Computed values

## heavily doped GaP (F-43m) with 1.56% substitution of P by Si ([Si] = 3.9×10²⁰ cm⁻³), neutral dopants arranged periodically, fixed undoped r2SCAN cell, without spin-orbit interaction
TASK on r²SCAN geometries results
remark: not checked against measurements
folding-corrected band slope dE/dk at the Fermi surface relative to the undoped band's: 0.91
unfolded spectral weight at the Fermi wave vector kF: 78 %
Si character of the band at the Fermi surface: 5.9 %
Fermi-surface band character from the original atom on the dopant site, before substitution: 1.2 %

## sinoite (Si2N2O), boron–phosphorus defect pair (BSi–PSi), charge +1, spin 1/2, about C1 symmetry, nucleus: N with 1 B at 1.66 Å and 2 Si at 1.81 to 1.82 Å, with the most spin
HSE06 results
remark: not fully relaxed
integrated p spin density inside the atomic PAW sphere: 0.525 electrons

## amorphous oxide with a metal composition of In:Ga:Zn = 4:1:1, O atom (bonded to 2 In and 1 Ga; 2.63 Å from the defect) at an O vacancy holding two H (charge +2; as one H on metal and a hydroxyl; the missing O was bonded to 3 In; nearest metals In at 2.1 Å, In at 2.1 Å, In at 2.2 Å, In at 3.0 Å and In at 3.5 Å)
HSE06 on r²SCAN geometries results
remark: such values missed their lab check; a learned potential made the glass; the structure isn't a minimum in HSE06
nuclear quadrupole coupling constant C_Q of ¹⁷O: 6.32 MHz

## VOCl3 + HI → VOCl2I + HCl (gas-phase protonolysis)
PBE0-D3(BJ)//ωB97X-D3(BJ) results
remark: the same calculation in ωB97M-V missed its lab check on activation energies
activation enthalpy at 298 K relative to the separated reactants on the singlet surface: 53.5 kJ mol⁻¹

## single Sc atom on unsupported 1H-phase WS2 monolayer with a W vacancy and three of the S atoms bonded to it also missing, cut from the upper face, landing site for approach from below
r²SCAN+rVV10 results
remark: this method missed its lab check
out-of-plane position relative to the sheet centre plane: -1.19 Å

## AlN(10-10) with NH2 and H coadsorbed one per site on all first-layer Al and N atoms respectively, band of the rock of CH3 bonded to Si (mixed with the antisymmetric Si-C stretch of CH3 bonded to Si; the 3rd highest in wavenumber of 3 such; one mode per cell) at the reacting site after the step N-H* + SiMe3(NMe2) → N-SiMe3* + HNMe2, computational cell 0.9 nm² in area
PBEsol results
remark: not checked against measurements; the product may have lower forms; rough, from few k-points
in-plane infrared intensity Ix + Iy per cell: 2.2 km/mol

## hydroxylated α-Al2O3(0001), with 15.3 bridging OH per nm², Al atom (in CH3Al; bonded to C, and to 3 O of the surface) of the adsorbed product of the step O-H* + O-AlMe2* → (O)2AlMe* + CH4 (earlier: AlMe3 monomer binds at O-H and loses Me as CH4), coverage 0.73 per nm²
r²SCAN+rVV10 results
remark: the product may have lower forms
height along the surface normal, measured from the adsorbate-free slab's topmost heavy atom: 0.7 Å

## 2H-WSe2, lanthanum-for-tungsten substitution (LaW)
HSE06 results
remark: the carriers may be the host's own; not converged with the cell's size; unreliable, as a larger cell changes the relaxation energy greatly; not checked against measurements
lattice reorganization energy λ (e⁻ capture, initial q = 0): 0.09 eV

## baddeleyite-type HfO2, silicon–tungsten defect pair (SiHf–WHf), overall spin moment 2 μB when the defect charge is -2, 1 μB when it is -3, metastable arrangement when it is -2
r²SCAN results
remark: the pair isn't bound at some charges; one charge would lose its carrier to a band; such energies were too low in their lab check
vertical electron photoionization energy of the defect in charge state -3: 0.69 eV

## Rh(CH2CHCH2)3* → Rh(CH2CHCH2)2(CH2CHCH)* + H* on Rh(111) precovered with 1.9 CH2CHCH2/nm², slab area 1.57 × 10⁻¹⁴ cm² per cell
RPBE//rev-vdW-DF2 results
remark: the barrier may be far too high, as the path may not begin at the reactant's lowest pose; the reactant is unbound in this method, so this means little
transition-state energy relative to the adsorbed reactant: 0.40 eV

## gaseous SnOI, name: iodooxotin
binary-encounter-Bethe (BEB) theory on Hartree-Fock orbitals with an ωB97M-V threshold results
remark: this method missed its lab check
peak value of the total electron ionisation cross-section Q_ion: 10.3 Å²

## diamond(100)-(2×1) surface whose dimer atoms each carry one F, etch step F(g) → F (on the site's own C), with the surface's C-C parted (the first reaction of F• near the C-C back bond of (*C)2(*CF)CF), periodic surface cell, 1.01 nm² in area
HSE06-D3(BJ)//r²SCAN+rVV10 with a ωB97M-V cluster correction results
remark: not checked against measurements
pre-reaction adsorption energy, negative for a bound state: -0.01 eV
ΔE_rxn (separated reactants → product): 1.55 eV

## wurtzite GaN with Gd on 33.3% of the cation sites, (0001) film at -2% biaxial strain, one quasi-random Ga32Gd16N48 cell, uniform polarization reversal through the layered hexagonal structure
LDA results
switched charge density along c divided by two (Ps): 119.9 μC/cm²

## AlSb [F-43m], Mn on Al's site, charge -1, 5 unpaired electrons, no free-carrier scattering
PBEsol (partly with r²SCAN force constants) + T-matrix and Boltzmann transport results
remark: the same calculation in r2SCAN missed its lab check on dopants that give free carriers; the defect's scattering is probably a little low; leaves out scattering by the defect's spin or reorientation
300 K lattice thermal conductivity at a defect density of 1E17 cm-3: 40.7 W m⁻¹ K⁻¹
lattice thermal conductivity at 300 K for a defect concentration of 1 × 10¹⁸ cm⁻³: 40.3 W m⁻¹ K⁻¹
lattice thermal conductivity (LTC) with 1 × 10^19 defects/cm^3 at T = 300 K: 36.8 W m⁻¹ K⁻¹
lattice thermal conductivity at 300 K for a defect concentration of 1 × 10²⁰ cm⁻³: 24.1 W m⁻¹ K⁻¹
lattice thermal conductivity (LTC) with 1 × 10^21 defects/cm^3 at T = 300 K: 10.2 W m⁻¹ K⁻¹

## reaction NiCp(NO)* + H* → Ni(NO)* + CpH* on Al-terminated Ni2Al3(10-11)
harmonic transition-state theory on RPBE//rev-vdW-DF2 results
remark: a ligand is bound by another atom than usual; probably too high; only an estimate, as no saddle converged
log₁₀(k_−1/s⁻¹), reverse step, per site with θ = 1 for each reacting adsorbate, T = 300 °C: -6.5

## bare Pd(111) following oxygen adsorption, 22.9 × 10¹⁴ cm⁻² O added, periodic surface cell, 0.79 nm² in area
RPBE//r²SCAN+rVV10 results
remark: a rebuilt layer, which a real surface needn't reach; its electronic state is in doubt; r2SCAN+rVV10 missed its lab check on level shifts; r2SCAN+rVV10's magnetism here may be an artefact
vacuum level relative to the Fermi level: 5.88 eV
work function change upon surface modification: 0.86 eV

## N dangling bond bonded to two Si, close to the interface of Si3N4 on (001) Si, 0.4 Å into the Si from interface 1, total charge 0, reaction: N• + H2 → N-H + H
HISS results
remark: one path at one site in one model; not checked against measurements
energy of the separated products relative to the separated reactants: 0.22 eV

## α-Bi2Se3, magnesium-for-bismuth substitution (MgBi), best-case growth conditions for incorporation, μ_Mg = -2.88 eV and μ_Bi = -0.99 eV with the elemental standard states as zero
r²SCAN+rVV10 with HSE06 band edges + a hydrogenic model with r²SCAN's band mass results
remark: not checked against measurements
E_form at the VBM (q = 0): 0.73 eV

## MgZn7Se8 [F-43m], niobium-for-magnesium substitution (NbMg), ordered alloy
r²SCAN results
niobium Bader net charge at a total defect charge of +3: 1.77 e
niobium Bader net charge at a total defect charge of +2: 1.64 e
niobium Bader net charge at a total defect charge of +1: 1.45 e
niobium Bader net charge at a total defect charge of 0: 1.22 e

## TiSi2 [P6222], C40 structure, in tension along [0001], other stresses relaxed
PBEsol results
remark: the same calculation in r2SCAN missed its lab check; in r2SCAN an instability sets in before the peak
tensile σ_ideal (first true-stress peak): 36.2 GPa

## amorphous oxide with a metal composition of In:Ga:Zn = 1:3:6, O atom (of a hydroxyl; neighbours Zn at 1.94 Å (which has 4 O), Zn at 1.99 Å (5 O), Zn at 2.07 Å (5 O); H at 0.991 Å; 0.99 Å from the defect) at interstitial H (charge +1; as a hydroxyl; nearest metals Zn at 2.3 Å, Zn at 2.4 Å, Zn at 2.5 Å, Ga at 2.8 Å and Zn at 2.8 Å), spectrum broadened by 1 eV, photon energies calibrated using the experimental ZnO peak
LAK with a full core hole on r²SCAN geometries results
remark: not checked against measurements; a learned potential made the glass
absolute height of the 1st of 3 peaks in the oxygen K-edge absorption spectrum: 1.37 Mb
O K-edge XANES peak height (absolute cross section, 2nd of 3 peaks): 1.18 Mb
O K-edge absorption cross section at the 3rd of 3 peaks: 0.65 Mb

## monoclinic ZrO2 [P21/c], Si on Zr's site next to Sr on Zr's site, charge -1, spin 1/2, about C1 symmetry, nucleus: Si with 4 O at 1.62 to 1.69 Å, part of the defect, 3.07 Å from the atom with the most spin
PBEsol on HSE06 geometries results
remark: this charge is never the stable one; the isotropic part lacks core polarization
Si-29 contact hyperfine constant: 11.2 MHz
axial component b of the ²⁹Si hyperfine tensor (A∥ = a + 2b): -0.52 MHz

## one Al adatom at the A step of Hf(0001), the step with a square microfacet
transition-state theory on PBEsol results
remark: the same calculation in r2SCAN+rVV10 missed its lab check on barriers
per-path rate constant for interlayer hopping down the step at 25 °C: 5.4e-06 s⁻¹
per-path rate constant for interlayer hopping down the step at 100 °C: 0.023 s⁻¹
per-path rate constant for interlayer hopping down the step at 250 °C: 300 s⁻¹
per-path rate constant for interlayer hopping down the step at 400 °C: 59000 s⁻¹

## interfacial In dangling bond backed by two As and one O, with Cl added, in Al2O3 on In-terminated InAs(001), bottom cation-terminated (001) InAs/Al2O3 interface #2, site 0.5 Å into InAs
HSE06 results
remark: one site in one model; a nearby site is lower; a lower state of another sort isn't counted; the site was built around H, so may be tight; a lower structure may be missing; includes a wider rearrangement of the stack; not checked against measurements
Cl binding energy Eb (free-atom reference, EF at the InAs VBM, positive = bound): 1.61 eV
energy gain on capture of a neutral Cl atom from vacuum (Fermi level at the centre of the InAs gap, positive if exothermic): 1.74 eV
chlorine binding energy referenced to the isolated atom in the n-type limit (Fermi energy at the CBM of InAs, positive if favorable): 1.86 eV

## amorphous oxide with a metal composition of In:Ga:Zn = 3:1:1, O atom (bonded to 3 In and 1 Ga; 3.02 Å from the defect) at interstitial H (charge -1; as a hydroxyl; nearest metals Ga at 2.5 Å, In at 2.6 Å, In at 2.6 Å, Ga at 2.6 Å and In at 3.1 Å)
LAK on r²SCAN geometries results
remark: such values missed their lab check; a learned potential made the glass; metals trap two of the electrons, and in HSE06 such forms are almost never as stable as charge +1; the sign means little, as η is near 1
nuclear quadrupole coupling constant C_Q of ¹⁷O: -3.41 MHz

## gas-phase protolysis Sc(Me-amd)Cp2 + HCOOH → Sc(Me-amd)(HCOO)Cp + CpH, Me-amd: N,N'-dimethylacetamidinate
PBE0-D3(BJ)//ωB97X-D3(BJ) results
remark: the same calculation in ωB97M-V missed its lab check on transition metals' reaction enthalpies
ΔrH(298 K): -34.3 kJ mol⁻¹

## GaN, manganese–sulfur defect pair (MnGa–SN), N↑ − N↓ equivalent to 3 μB at q = +2 and 4 μB at q = +1
HSE06 results
remark: the pair isn't bound at some charges; from an extrapolated curve; such barriers missed their lab check, and real ones can be far lower
ΔEb for electron capture, q = +2 (classical, from potential energy curves along the configuration coordinate): 2.31 eV

## thermal ALD of WSi2 on Si-terminated tetragonal WSi2(112) from W(CO)6, then Si3H8, doses: 10 Pa for 2 s then 100 Pa for 10 s, with 5 s purges
a mean-field microkinetic model on rev-vdW-DF2 (worse than guessing on published processes) results
remark: this model missed its lab check; growth from the precursor alone may be false; the model has no sink for the precursor's carbon, so any that stays limits growth; saturation is unsure, as dense layers rebuild the surface; unlimited, CVD-like growth from an endless supply of gas; not yet steady
net number of Si atoms deposited per unit area per cycle at 400 °C: 29 atoms/nm²
net number of W atoms deposited per unit area per cycle at 400 °C: 14 atoms/nm²

## initially bare NiSi(010), in the setting Pnma, whose b is the shortest axis, after adsorbing 10.6 N per nm², reaction 1/2 N2(g) → N(surface), 1.13 nm² cell
r²SCAN+rVV10 results
remark: not checked against measurements; a rebuilt layer, which a real surface needn't reach; the starting surface has a lower form
ΔEr averaged over coverage from 0 to this value: -0.98 eV
avg. reaction energy, initial coverage 7.1 nm⁻², final coverage as stated: -0.53 eV

## gaseous Co(CO)2(NO)(N2), name: dicarbonyl(dinitrogen)(nitrosyl)cobalt
G0W0@ωB97X-D3(BJ)//ωB97X-D3(BJ) results
remark: not checked against measurements; spin-contaminated
BE of occupied level 1 (levels counted from the highest, degeneracies grouped): 8.1 eV
BE of occupied level 2 (levels counted from the highest, degeneracies grouped): 8.2 eV
BE of occupied level 3 (levels counted from the highest, degeneracies grouped): 8.9 eV
BE of occupied level 4 (levels counted from the highest, degeneracies grouped): 9.1 eV
BE of occupied level 5 (levels counted from the highest, degeneracies grouped): 9.2 eV
BE of occupied level 6 (levels counted from the highest, degeneracies grouped): 9.9 eV

## β-Ga2O3 [C2/m], Li on Ga's site next to Si on Ga's site, charge +1, at a 4-fold site of Ga, C1 symmetry, local vibrational mode: the 3rd highest of 3, mainly a stretch of O-Si
r²SCAN results
remark: may lie within the host's longitudinal optical band
fraction of the mode's kinetic energy on one O atom 1.67 Å from the defect Si atom: 0.63
kinetic energy distribution (KED) fraction for the Si atom in the defect: 0.24
fraction of the mode's kinetic energy on one O atom 1.60 Å from the defect Si atom: 0.03

## an O vacancy with added N near the interface of amorphous Al2O3 on bixbyite In2O3(001), 4.7 Å into the bixbyite In2O3 from interface 1
TASK results
remark: one site in one model; shallow levels aren't counted; the defect moves or rebonds away from this site; includes a wider rearrangement of the stack; a more oxidized form may be more stable
q_stable (EF = E_VBM of bixbyite In2O3): 4 e